Calculated properties

Q: What does a mean-field microkinetic model on optB88-vdW//rev-vdW-DF2 (worse than guessing on published processes) give for ABC-type thermal ALD of Ni$_{2}$Al$_{3}$ (A = Ni(Me-amd)2, B = Al(CH$_{3}$)$_{2}$Cl, C = H$_{2}$) on Ni$_{2}$Al$_{3}$(10$\bar{1}$1) with Al termination (doses: 10 Pa for 2 s then 100 Pa for 10 s then 100 Pa for 10 s, with 5 s purges, Me-amd: N,N'-dimethylacetamidinate) (remark: this model missed its lab check; growth from the precursor alone may be false; the precursor already loosens a ligand as it lands; the model has no sink for the precursor's carbon, so any that stays limits growth; saturation is unsure, as dense layers rebuild the surface; no growth of Ni2Al3, with solid C favoured; that may be false, as this functional puts deposition too far uphill; not yet steady)?
A: The net growth per cycle (GPC) of Al at 100 °C is 0.00 atoms/nm² and the net growth per cycle (GPC) of Ni at 100 °C is 0.0060 atoms/nm².

Q: What does a mean-field microkinetic model on rev-vdW-DF2 (worse than guessing on published processes) give for thermal ALD of CuAl on Al/Cu-terminated η2-CuAl(001) (axes b < c < a) from [Cu(Me-amd)]2, then Al(CH3)3 (doses: 10 Pa for 2 s then 100 Pa for 10 s, with 5 s purges, Me-amd: N,N'-dimethylacetamidinate) (remark: this model missed its lab check; growth from the precursor alone may be false; the precursor already loosens a ligand as it lands; the model has no sink for the precursor's carbon, so any that stays limits growth; saturation is unsure, as dense layers rebuild the surface; self-limited growth, off the film's composition, with solid C favoured; not yet steady)?
A: The net growth per cycle (GPC) of Al at 200 °C is 0.023 atoms/nm² and the net growth per cycle (GPC) of Cu at 200 °C is 2.1 atoms/nm².

Task: estimate the result of a mean-field microkinetic model on r2SCAN+rVV10//rev-vdW-DF2 (worse than guessing on published processes) for thermal ALD of Al3Ti on Al-terminated Al3Ti(110) from Ti(N(CH3)2)3Cp, then Al(CH3)3 (doses: 10 Pa for 2 s then 100 Pa for 10 s, with 5 s purges) (remark: this model missed its lab check; the model has no sink for the precursor's carbon, so any that stays limits growth; saturation is unsure, as dense layers rebuild the surface; the cycles deposit an excess of the co-reactant's metal, with solid AlN favoured; the co-reactant alone keeps depositing its own metal; not yet steady).
Answer: net growth per cycle (GPC) of Al at 400 °C 13 atoms/nm² and net growth per cycle (GPC) of Ti at 400 °C 0.00 atoms/nm²

Q: What does a mean-field microkinetic model on RPBE//rev-vdW-DF2 (worse than guessing on published processes) give for thermal ALD of CuAl2 on Al/Cu-terminated θ-CuAl2(101) from Cu(hfac)(vtms), then AlH(CH3)2 (doses: 10 Pa for 2 s then 100 Pa for 10 s, with 5 s purges, hfac: hexafluoroacetylacetonate, vtms: vinyltrimethylsilane, SiC5H12) (remark: this model missed its lab check; the precursor already loosens a ligand as it lands; the model has no sink for the precursor's carbon, so any that stays limits growth; saturation is unsure, as dense layers rebuild the surface; growth, off the film's composition, with solid AlF3 favoured; the co-reactant alone keeps depositing its own metal)?
A: The net growth per cycle (GPC) of Al at 100 °C is 2.3 atoms/nm² and the net growth per cycle (GPC) of Cu at 100 °C is 0.17 atoms/nm².

Task: estimate the result of a mean-field microkinetic model on optB88-vdW//rev-vdW-DF2 (worse than guessing on published processes) for thermal ALD, film: Al$_{3}$Sc, starting surface: Al$_{3}$Sc(111), mixed Al/Sc termination, pulse sequence: ScI$_{3}$, Al(C$_{2}$H$_{5}$)$_{3}$ (doses: 10 Pa for 2 s then 100 Pa for 10 s, with 5 s purges) (remark: this model missed its lab check; no growth of Al3Sc, with solid C favoured; that may be false, as this functional puts deposition too far uphill; a gap in growth may be false, as a full layer can jam in the model).
Answer: net growth per cycle (GPC) of Al at 300 °C 0.10 atoms/nm²

Task: estimate the result of a mean-field microkinetic model on r2SCAN+rVV10//rev-vdW-DF2 (worse than guessing on published processes) for thermal ALD of IrAl on Al/Ir-terminated IrAl(110) from Ir(acac)3, then Al(CH3)3 (doses: 10 Pa for 2 s then 100 Pa for 10 s, with 5 s purges, acac: acetylacetonate) (remark: this model missed its lab check; the model has no sink for the precursor's carbon, so any that stays limits growth; no growth of IrAl, with solid Al2O3 favoured; that may be false, as this functional puts deposition too far uphill).
Answer: net growth per cycle (GPC) of Al at 100 °C 0.00 atoms/nm² and net growth per cycle (GPC) of Ir at 100 °C 0.00 atoms/nm²

Q: What does a mean-field microkinetic model on r2SCAN+rVV10//rev-vdW-DF2 (worse than guessing on published processes) give for thermal ALD of RhAl on Al/Rh-terminated RhAl(110) from Rh(acac)3, then AlH(CH3)2 (doses: 10 Pa for 2 s then 100 Pa for 10 s, with 5 s purges, acac: acetylacetonate) (remark: this model missed its lab check; the model has no sink for the precursor's carbon, so any that stays limits growth; the cycles deposit an excess of the co-reactant's metal, with solid C favoured; the co-reactant alone keeps depositing its own metal)?
A: The net growth per cycle (GPC) of Al at 300 °C is 3.1 atoms/nm².

Q: What does a mean-field microkinetic model on optB88-vdW//rev-vdW-DF2 (worse than guessing on published processes) give for a thermal ALD CoAl film on a CoAl(110) substrate with mixed Al/Co termination, dosed with Co(C5H5)2, then Al(CH$_{3}$)$_{2}$Cl, then H$_{2}$ (doses: 10 Pa for 2 s then 100 Pa for 10 s then 100 Pa for 10 s, with 5 s purges) (remark: this model missed its lab check; the model has no sink for the precursor's carbon, so any that stays limits growth; no growth of CoAl, with solid C favoured; that may be false, as this functional puts deposition too far uphill; not yet steady)?
A: The net growth per cycle (GPC) of Al at 300 °C is 0.012 atoms/nm².